Pm-3m BaZrO3(100) (distorted by relaxation) on a Fm-3m Ir(100) substrate / r2SCAN+rVV10 (remark: carriers leaked into the film; an idealized interface; this method failed its lab check) / inverse interface capacitance with frozen ions: -2.3 m²/F / added equivalent oxide thickness with frozen ions: -0.8 Å
Pnma LaScO3(100) on a ML WSe2 substrate / r2SCAN+rVV10 (remark: an idealized interface; this method failed its lab check) / inverse interface capacitance with frozen ions: 6.4 m²/F / added equivalent oxide thickness with frozen ions: 2.2 Å
I-42m Zr3GeO8(001) on an Im-3m Nb(100) substrate / r2SCAN+rVV10 (remark: an idealized interface; this method failed its lab check) / inverse interface capacitance with frozen ions: -0.8 m²/F / added equivalent oxide thickness with frozen ions: -0.3 Å
R-3c LaAlO3(01-12), distorted by relaxation, on monolayer WS2 / r2SCAN+rVV10 (remark: an idealized interface; this method failed its lab check) / inverse interface capacitance with frozen ions: 7.8 m²/F / added equivalent oxide thickness with frozen ions: 2.7 Å
F-43m BN(110) on Im-3m Fe(110) / r2SCAN+rVV10 (remark: an idealized interface; this method failed its lab check) / inverse interface capacitance with frozen ions: -1.5 m²/F / added equivalent oxide thickness with frozen ions: -0.5 Å
R-3m YOF(01-12) on I41/amd Mo2N(101), which rearranged / r2SCAN+rVV10 (remark: an idealized interface; this method failed its lab check) / inverse interface capacitance with frozen ions: 0.0 m²/F / added equivalent oxide thickness with frozen ions: 0.0 Å
Pnma SrZrO3(010) on Im-3m Fe(100) / r2SCAN+rVV10 (remark: an idealized interface; this method failed its lab check) / inverse interface capacitance with frozen ions: -3.0 m²/F / added equivalent oxide thickness with frozen ions: -1.0 Å
Pm-3m LaAlO3(110) on I4/mmm WSi2(001), which rearranged / r2SCAN+rVV10 (remark: an idealized interface; this method failed its lab check) / inverse interface capacitance with frozen ions: 0.5 m²/F / added equivalent oxide thickness with frozen ions: 0.2 Å
P4/nmm LaOF(001) on a Fm-3m NbN(100) substrate / r2SCAN+rVV10 (remark: an idealized interface; this method failed its lab check) / inverse interface capacitance with frozen ions: -1.3 m²/F / added equivalent oxide thickness with frozen ions: -0.4 Å
Fm-3m ZrO2(110) (distorted by relaxation) on an Im-3m Ta(110) substrate / r2SCAN+rVV10 (remark: an idealized interface; this method failed its lab check) / inverse interface capacitance with frozen ions: -2.2 m²/F / added equivalent oxide thickness with frozen ions: -0.8 Å
Fm-3m SrF2(111) on a ML SnS2 substrate / r2SCAN+rVV10 (remark: an idealized interface; this method failed its lab check) / inverse interface capacitance with frozen ions: 9.5 m²/F / added equivalent oxide thickness with frozen ions: 3.3 Å
P4_2/nmc ZrO2(001) (distorted by relaxation) on a Fm-3m HfN(100) substrate / r2SCAN+rVV10 (remark: an idealized interface; this method failed its lab check) / inverse interface capacitance with frozen ions: -0.9 m²/F / added equivalent oxide thickness with frozen ions: -0.3 Å